First-principles data

We ran PBEsol ΔSCF on r2SCAN+rVV10 geometries on an F atom (in C5H2F6O2; bonded to C; one of 6 alike) of reacted hexafluoroacetylacetone (enol) (turned into C6H5F6O2 (with CH3 from the slab, on Si)) on α-cristobalite SiO2(101) with 2.4 OSiMe3 and 2.4 OH per nm² (coverage 0.61 per nm²) (remark: its lab check passed, but had no case like this; one of several forms of this termination; other products may be lower) and found that its core-level F 1s binding energy (from the vacuum level of the adsorbate-free surface, calibrated to one measured line) is 692.96 eV.
We ran a collision-limit estimate on ωB97M-V//PBE0-D3(BJ) with Lindemann falloff on the gas-phase reaction POF3 → PF3 + O (remark: not checked against measurements; the products need a change of spin) and found that its log10 of an upper bound on the rate constant in s⁻¹ (300 °C, in 100 Pa of N2) is -31.9.
When C_i in Ag in Fm-3m, cubic is calculated with RPBE (remark: not checked against measurements), the formation energy relative to that of C's most stable site is 0.00 eV.
When polar orthorhombic (Pca21) ZrO2 with In on 12.5% of the cation sites and Ta on 12.5% of the cation sites (stress-free, one quasi-random Zr24In4Ta4O64 cell) is calculated with r2SCAN+rVV10, the mean Bader charge of In is 2.03 e, the mean Bader charge of Zr is 2.69 e, the mean Bader charge of Ta is 3.04 e and the mean Bader charge of O is -1.33 e.
We ran r2SCAN with semicore states on a Ga atom (bonded to 4 O at 1.82 to 1.86 Å) in amorphous InGaZnO4 of low density (5.53 g/cm³) (defect-free, quenched sample 3) (remark: such values missed their lab check; a learned potential made the glass) and found that its quadrupole coupling C_Q of ⁷¹Ga is 24.1 MHz.
We ran rev-vdW-DF2 on Rh–(cyclic CH2CH2CHCHCH2CHCHCH) fragment on the Rh(211) surface (remark: this method missed its lab check) and found that its formation energy (against Rh(s), CH4(g) and H2(g)) is 6.00 eV.
When gaseous GaCl2I (name: dichloroiodogallium) is calculated with binary-encounter-Bethe (BEB) theory on Hartree-Fock orbitals with an ωB97M-V threshold (remark: not checked against measurements), the peak total electron-impact ionization cross section is 13.3 Å² and the electron energy at the peak of the ionization cross section is 66 eV.
We ran transition-state theory on optB88-vdW//r2SCAN+rVV10 on the reaction BuPO3H2 → O2P(OH)Bu* + H* (by O-H scission; BuPO3H2 = butylphosphonic acid) on amorphous Al2O3 with 7.2 OH per nm² (1.11 nm² cell, gas at 10 Pa) (remark: r2SCAN+rVV10 missed its lab check on sticking probabilities; one patch of a glass that a learned potential made; other bonds change too; the product can fall back, so it assumes a further step that takes 1 s; the slab has a lower form; with estimated vibrations) and found that its log10 of the net rate per site in s⁻¹, ignoring competing reactions (150 °C) is -1.7, its log10 of the net rate per site in s⁻¹, ignoring competing reactions (250 °C) is -1.0, its log10 of the net rate per site in s⁻¹, ignoring competing reactions (350 °C) is -0.5 and its log10 of the net rate per site in s⁻¹, ignoring competing reactions (450 °C) is -0.4.
We ran HSE06 on an N atom (bonded to 2 Si at 1.62 to 1.63 Å with an angle of 130°; 0.0 Å from the defect's centre; 1.8 Å into the amorphous SiO2 from the interface) at an N dangling bond (backed by two Si) (charge -1; 1.8 Å into the amorphous SiO2 from the interface) in a stack of nitrided SiO2 film on the Si(001) substrate (remark: one small model of the interface) and found that its intrinsic-atomic-orbital (IAO) charge of N (ground state) is -1.23 e.
We ran optB88-vdW//r2SCAN+rVV10 on the reaction [C5H7O2]* + HfCl4 → Cl* + [C5H7O2]HfCl3* at a full inhibitor layer of acetylacetone (enol) (bound by Hacac + OH* → C5H7O2* + H2O; 3.1 per nm²), less one molecule per cell, on amorphous Ta2O5 surface bearing 4.7 OH groups per nm² (1.27 nm² cell) (remark: not checked against measurements; one patch of a glass that a learned potential made; the slab has a lower form) and found that its reaction energy (from the separated reactants to the adsorbed products) is -0.87 eV.
We ran transition-state theory on rev-vdW-DF2//r2SCAN+rVV10 on the reaction Mo(CO)6 → Mo(CO)5* + CO* at a full inhibitor layer of hexanethiol (bound by HexSH → C6H13S* + ½ H2; 6.1 per nm²), less one molecule per cell, on clean (110) surface of tungsten (1.48 nm² cell, gas at 10 Pa) (remark: not checked against measurements; a lower path may exist; from a constrained structure, not a true saddle; the reference layer relaxed to a lower form; the top may be a constrained point on the way into the layer; with estimated vibrations) and found that its log10 of the net rate per site in s⁻¹, ignoring competing reactions (150 °C) is -38.3, its log10 of the net rate per site in s⁻¹, ignoring competing reactions (250 °C) is -31.4 and its log10 of the net rate per site in s⁻¹, ignoring competing reactions (350 °C) is -26.7.
When a vacancy of N next to a vacancy of Si in β-Si3N4 in P63/m (charge 0, spin 1/2, on the N site with 3 Si at a mean 1.73 Å, about Cs symmetry, nucleus: Si with 4 N at 1.62 to 1.78 Å, 3.39 Å from the atom with the most spin, mean of 2 alike) is calculated with HSE06 (remark: the isotropic part lacks core polarization), the isotropic ²⁹Si hyperfine coupling a is 3.48 MHz and the axial ²⁹Si hyperfine coupling b (A∥ = a + 2b) is -0.34 MHz.
We ran r2SCAN on amorphous indium gallium oxide (In:Ga = 2:1 in atomic ratio) with interstitial fluorine (charge -1, as a fluoride ion, with F bonded to In at 2.21 Å, In at 2.22 Å, In at 2.65 Å) (remark: a learned potential made the glass) and found that its highest harmonic wavenumber of the defect's atoms, with the host held is 312 cm-1 and its Bader charge of that F is -0.80 e.
We ran scalar-relativistic LDA on an isolated As⁰–Kr⁰ atom pair (lowest electronic state found, head-on collision, by centre-of-mass energy) (remark: not checked against measurements) and found that its distance of closest approach (at 1 eV) is 2.433 Å, its distance of closest approach (at 3 eV) is 1.990 Å, its distance of closest approach (at 10 eV) is 1.674 Å, its distance of closest approach (at 30 eV) is 1.398 Å, its distance of closest approach (at 100 eV) is 1.094 Å and its distance of closest approach (at 300 eV) is 0.834 Å.
When *SiCl3CH3 → *SiCl2CH3 + *Cl over Ru(0001) is calculated with rev-vdW-DF2 (remark: not checked against measurements), the reaction energy (each species adsorbed separately) is -2.22 eV.
When the reaction HF* → F* + H* on Ni/Si-terminated NiSi(010) (axes b < a < c) is calculated with rev-vdW-DF2 (remark: not checked against measurements), the reaction energy (each species adsorbed separately) is -1.82 eV.